crystal  symmetry  theory  result
AlCrRh2  Fm-3m, no. 225  r2SCAN + spin-orbit coupling  orbital moments (spins along [0.49 0.49 1], Cr) 0.024 μB; orbital moments (spins along [1 −1 0], Cr) 0.024 μB
IrCo  I4_1/amd, no. 141  r2SCAN + spin-orbit coupling  orbital moments (spins along a, Co) 0.098 μB
MgCrRh2  P4/mmm  r2SCAN + spin-orbit coupling  orbital moments (spins along c, Cr) 0.002 μB; orbital moments (spins along a, Cr) -0.001 μB
FeV4  C2/m, no. 12  r2SCAN + spin-orbit coupling  orbital moments (spins along [201], Fe) 0.040 μB; orbital moments (spins along b, Fe) 0.039 μB
Eu2H3Cl  P-3m1, no. 164  r2SCAN + spin-orbit coupling  orbital moments (spins along c, Eu) -0.038 μB
AuV2  C2/m, no. 12  r2SCAN + spin-orbit coupling  orbital moments (spins along [1 −0.09 0.57], Au) 0.004 μB; orbital moments (spins along [−0.05 −0.24 1], Au) 0.006 μB
Ti2FeGa2  I41/amd  r2SCAN + spin-orbit coupling  orbital moments (spins along c, Fe) 0.019 μB; orbital moments (spins along a, Ti) -0.007 μB; orbital moments (spins along a, Fe) 0.019 μB
PdFeYSi2  I-4m2, no. 119  r2SCAN + spin-orbit coupling  orbital moments (spins along c, Fe) 0.043 μB; orbital moments (spins along [1 −1 0], Fe) 0.061 μB
Fe4Rh5Pd2  C2/m  r2SCAN + spin-orbit coupling  orbital moments (spins along b, Pd) 0.037 μB; orbital moments (spins along [304], Pd) 0.039 μB
IrMn5  Amm2, no. 38  r2SCAN + spin-orbit coupling  orbital moments (spins along a, Ir) -0.002 μB
Pt4Pd4Rh  I4/mmm, no. 139  r2SCAN + spin-orbit coupling  orbital moments (spins along c, Rh) 0.081 μB; orbital moments (spins along c, Pd) 0.012 μB; orbital moments (spins along c, Pt) 0.150 μB; orbital moments (spins along a, Rh) -0.001 μB; orbital moments (spins along a, Pd) 0.017 μB; orbital moments (spins along a, Pt) 0.153 μB
FeMgP  Pnma, no. 62  r2SCAN + spin-orbit coupling  orbital moments (spins along a, Fe) 0.059 μB; orbital moments (spins along b, Fe) 0.056 μB
MnMgSb  P4/nmm, no. 129  r2SCAN + spin-orbit coupling  orbital moments (spins along [0 1 −0.49], Mn) 0.037 μB; orbital moments (spins along a, Mn) 0.028 μB
ScFe4B2  Cmmm  r2SCAN + spin-orbit coupling  orbital moments (spins along b, Sc) 0.000 μB; orbital moments (spins along b, B) -0.001 μB; orbital moments (spins along a, Sc) -0.008 μB; orbital moments (spins along a, B) -0.002 μB
MnRu2  Cmcm  r2SCAN + spin-orbit coupling  orbital moments (spins along [1 −0.20 0], Mn) 0.027 μB; orbital moments (spins along c, Mn) 0.025 μB
Fe8GaGe2  Immm  r2SCAN + spin-orbit coupling  orbital moments (spins along c, Ge) -0.002 μB
MnZnTeSe  R3m, no. 160  r2SCAN + spin-orbit coupling  orbital moments (spins along b, Mn) 0.018 μB; orbital moments (spins along [1 0.50 0.10], Mn) 0.016 μB
IrPtCaO6  P-31c, no. 163  r2SCAN + spin-orbit coupling  orbital moments (spins along c, Pt) 0.031 μB; orbital moments (spins along c, Ir) 0.026 μB; orbital moments (spins along c, O) 0.020 μB; orbital moments (spins along [1 −1 0], O) 0.020 μB
Co4Pt5  I4/mmm  r2SCAN + spin-orbit coupling  orbital moments (spins along c, Co) 0.062 μB; orbital moments (spins along a, Co) 0.067 μB
Ni14MnTa  P4/mmm, no. 123  r2SCAN + spin-orbit coupling  orbital moments (spins along c, Ta) 0.002 μB; orbital moments (spins along c, Mn) 0.016 μB; orbital moments (spins along a, Ta) 0.001 μB; orbital moments (spins along a, Mn) 0.019 μB
MnZn2N3  Cmc2_1, no. 36  r2SCAN + spin-orbit coupling  orbital moments (spins along c, Mn) -0.014 μB
Pd8Fe2Mg  C2/m, no. 12  r2SCAN + spin-orbit coupling  orbital moments (spins along b, Fe) 0.055 μB; orbital moments (spins along [0.48 0 1], Fe) 0.061 μB
Zn5Mn  Cmmm, no. 65  r2SCAN + spin-orbit coupling  orbital moments (spins along a, Mn) 0.013 μB; orbital moments (spins along b, Mn) 0.008 μB
FeZr3Sc3Te2  P-62m, no. 189  r2SCAN + spin-orbit coupling  orbital moments (spins along c, Sc) -0.005 μB; orbital moments (spins along c, Fe) 0.056 μB; orbital moments (spins along [120], Sc) -0.003 μB; orbital moments (spins along [120], Fe) 0.054 μB
Ni2Rh4Sn2B  I4/mmm  r2SCAN + spin-orbit coupling  orbital moments (spins along a, Ni) 0.017 μB
ReCeRa2O6  Fm-3m, no. 225  r2SCAN + spin-orbit coupling  orbital moments (spins along c, Ce) -0.193 μB; orbital moments (spins along c, Re) -0.153 μB; orbital moments (spins along c, O) 0.003 μB; orbital moments (spins along a, Ce) -0.015 μB; orbital moments (spins along a, Re) -0.145 μB; orbital moments (spins along a, O) 0.003 μB
GaPd14V  P4/mmm, no. 123  r2SCAN + spin-orbit coupling  orbital moments (spins along a, V) 0.015 μB
ScFeO3  P6_3/mmc, no. 194  r2SCAN + spin-orbit coupling  orbital moments (spins along c, Fe) 0.016 μB; orbital moments (spins along [120], Fe) 0.016 μB
CaZr2IrO8  Cmmm  r2SCAN + spin-orbit coupling  orbital moments (spins along c, Ir) -0.031 μB; orbital moments (spins along b, Ir) -0.018 μB
Fe8Ir  I4/mmm  r2SCAN + spin-orbit coupling  orbital moments (spins along c, Ir) 0.051 μB; orbital moments (spins along a, Ir) 0.056 μB
Fe2SrGe2  C2/m, no. 12  r2SCAN + spin-orbit coupling  orbital moments (spins along [1 0 0.16], Fe) 0.072 μB; orbital moments (spins along [1 0 0.16], Ge) 0.000 μB; orbital moments (spins along b, Fe) 0.063 μB; orbital moments (spins along b, Ge) 0.002 μB
Pd3Ni  P6_3/mmc, no. 194  r2SCAN + spin-orbit coupling  orbital moments (spins along c, Pd) 0.033 μB